Calculated properties

Formula; System; Theory; Remark; a_iso(⁹¹Zr) [MHz]
m-ZrO2; tantalum–magnesium defect pair (TaZr–MgZr), charge -2, spin 1/2, about C1 symmetry, nucleus: Zr with 7 O at 1.98 to 2.37 Å, 3.87 Å from the atom with the most spin; PBEsol on HSE06 geometries; "hardly checked against measurements for such a metal; the isotropic part is numerically unsure by about 3 MHz; the isotropic part lacks core polarization"; 7.90